- Cu2O (dopant: Na, doping density: 10^17.5/cm³, growth: 575 °C at anion share 1): HSE06 defect energies in mass-action equilibrium log₁₀ of the valence-band hole concentration in cm⁻³ 17.13
- GaAs with 25% AlAs, doped with 10^18.6 cm⁻³ Mg and 10^17.55 cm⁻³ Te, grown at 400 °C with anion share 1 and 10^−1 bar of hydrogen, annealed at 400 °C: VASP (PBEsol) log₁₀ of the valence-band hole concentration in cm⁻³ 18.56, base-10 logarithm of the compensating charge per cubic centimeter 17.23, base-10 logarithm of the equilibrium solubility in cm⁻³ 16.49, dopant supersaturation 0.124 eV